Computed values

BiIn (101) (P4/nmm), 13.8 Å thick film by vdW-DF3-opt1 → work function 4.21 eV
Hf2RuSi2 (C2/m) by optPBE-vdW (remark: doubtful: it includes the strain energy of another functional's geometry) → formation energy -0.78 eV per atom
AsP3 (R3m), Va_As⁰ defect, supercell size: 64 atoms, chemical potential limit: As-rich by optB86b-vdW (remark: doubtful: it includes the strain energy of another functional's geometry) → formation energy 1.89 eV
I2Sr (R-3m), 2D slab, thickness of 2 layers by HISS → ionization energy 7.81 eV